Simulation summary

## Ti3N (space group P6322)
PBEsol results
volume: 13 A^3/atom